When interstitial H in amorphous In-Sn-O with an In/Sn atomic ratio of 9/1 (averaged over samples, E$_F$ at the CBM, relative to ½H$_2$) is calculated with DFT-r2SCAN (remark: a learned potential made the glass; not checked against measurements), the defect formation energy at the lowest-energy site, q = +1 is -1.71 eV and the lowest formation energy over sites at charge -1, considering only hydride configurations at -1 is 1.44 eV.

When interstitial H in amorphous In-Mg oxide (In:Mg = 5:1) (145-atom sample no. 6, Fermi level at the conduction band minimum, against ½H2) is calculated with DFT-r2SCAN (remark: a learned potential made the glass; not checked against measurements), the defect formation energy at the lowest-energy site, q = +1 is -1.80 eV and the lowest formation energy over sites at charge -1, considering only hydride configurations at -1 is 1.31 eV.

We ran DFT-HSE06 on interstitial H in amorphous In-Si-O with an In/Si atomic ratio of 14/1 (averaged over samples, E$_F$ at the CBM, relative to ½H$_2$) (remark: a learned potential made the glass; not checked against measurements) and found that its defect formation energy at the lowest-energy site, q = +1 is -1.54 eV and its lowest formation energy over sites at charge -1, considering only hydride configurations at -1 is 1.16 eV.

We ran DFT-HSE06 on amorphous indium gallium zinc oxide (In:Ga:Zn = 10:1:1 in atomic ratio) with interstitial hydrogen (sample #7 (177 atoms), Fermi level at the CBM, relative to ½H$_2$) (remark: a learned potential made the glass; not checked against measurements) and found that its defect formation energy at the lowest-energy site, q = +1 is -1.59 eV.

When interstitial H in amorphous Sn-Zn-O with an Sn/Zn atomic ratio of 1/2 (sample #2 (154 atoms), Fermi level at the CBM, relative to ½H$_2$) is calculated with HSE06 (relaxed in HSE06) (remark: a learned potential made the glass; not checked against measurements), the lowest formation energy over sites at charge -1, considering only hydride configurations at -1 is 0.15 eV and the E$_{form}$ at the most stable site (OH beside 2 trapped e⁻, q = -1) is -0.64 eV.

When amorphous indium tungsten zinc oxide (In:W:Zn = 3:1:2 in atomic ratio) with interstitial hydrogen (sample #2 (155 atoms), Fermi level at the CBM, relative to ½H$_2$) is calculated with HSE06 (relaxed in HSE06) (remark: a learned potential made the glass; not checked against measurements), the defect formation energy at the lowest-energy site, q = +1 is -0.42 eV and the lowest formation energy over sites at charge -1, considering only hydride configurations at -1 is 0.04 eV.

When interstitial H in amorphous Ga-Zn oxide (Ga:Zn = 1:2) (156-atom sample no. 2, Fermi level at the conduction band minimum, against ½H2) is calculated with HISS (remark: a learned potential made the glass; not checked against measurements; includes a lasting rearrangement of the glass), the E$_{form}$ at the most stable site (OH beside 2 trapped e⁻, q = -1) is -0.02 eV.

When vacant O site in amorphous In–Ga–Zn oxide (In:Ga:Zn = 5:1:3) (sample #2 (168 atoms), Fermi level at the CBM, relative to ½O$_2$) is calculated with HISS (remark: a learned potential made the glass; not checked against measurements), the defect formation energy at the lowest-energy site, q = +2 is 1.91 eV.